Simulation summary

| Formula | Symmetry | Case | Theory | Remark | Result |
|---|---|---|---|---|---|
| Ag8Zn2Ga | C2/m | (112) surface | RPBE | on (112), next to Ag, Ga and Zn | barrier to splitting adsorbed O2 in RPBE 0.17 eV; energy of O2's fragments side by side in RPBE -2.47 eV |
| (210)-oriented MnPd2 surface | Pnma | - | RPBE | on (210), next to Mn and Pd | barrier to splitting adsorbed O2 in RPBE 0.025 eV; energy of O2's fragments side by side in RPBE -3.61 eV |
| Cu7Ge | Fm-3m | (111) surface | RPBE | on the Cu side of (111), next to Cu | barrier to splitting adsorbed O2 in RPBE 0.15 eV; energy of O2's fragments side by side in RPBE -1.76 eV; transition-state energy for splitting O2 in RPBE -0.287 eV |
| (001)-oriented Pd3B surface | Pnma | - | RPBE | on (001), next to B and Pd | barrier to splitting adsorbed O2 in RPBE 0.254 eV; energy of O2's fragments side by side in RPBE -2.82 eV |
| (112)-oriented YRhIn5 surface | P4/mmm | - | RPBE | on (112), next to In and Y | barrier to splitting adsorbed O2 in RPBE 0.01 eV; energy of O2's fragments side by side in RPBE -5.84 eV |
| (100)-oriented Ca2Pt9Ge3 surface | C2/c | - | RPBE | on (100), next to Ca and Ge | barrier to splitting adsorbed O2 in RPBE 0.118 eV; transition-state energy for splitting O2 in RPBE -1.21 eV |
| (111)-oriented LiPdPt6 surface | Fm-3m | - | RPBE | on the LiPt3 side of (111), next to Li and Pt | barrier to splitting adsorbed O2 in RPBE 0.27 eV; transition-state energy for splitting O2 in RPBE -0.60 eV; energy of O2's fragments side by side in RPBE -1.94 eV |